Calculated properties

1. Rh(cyclo[CH2CHCHCHCHCH])(EtCp) adsorbed on Rh(211): rev-vdW-DF2 (remark: a bond is so stretched that an adsorbate may be little more than its pieces; some starts fell apart, so it may be short-lived) shortest bond from adsorbate Rh to surface Rh 2.57 Å, nearest-neighbour C_ads–Rh_surf distance 2.13 Å, max. C-C bond length (adsorbate) 1.53 Å, intra-adsorbate Rh–C bond length 2.10 Å